Computed values

[PBEsol on HSE06 geometries] wurtzite ZnO [P6_3mc], Bi replacing Zn, charge +2, spin 1/2, about C3v symmetry, nucleus: Zn with 4 O at 1.92 to 2.05 Å, 2.05 Å from the atom with the most spin, mean of 6 alike (remark: another electronic state than HSE06's; not a gapped ground state in this method; the isotropic part lacks core polarization): isotropic hyperfine coupling constant of ⁶⁷Zn = -1.05 MHz, Zn-67 anisotropic HFCC A_dip (A∥ = A_iso + 2A_dip) = 0.14 MHz